DFT results

crystal  space group  system  functional  remark  net unpaired spin on all aluminum atoms combined [electrons]  net unpaired spin on all calcium atoms combined [electrons]  net unpaired spin on all oxygen atoms combined [electrons]
α-Al2O3  R-3c  Ca on Al's site, charge +2, spin 3/2, about C3 symmetry  PBEsol on HSE06 geometries  the ground state is unsure  -0.01  0.04  2.97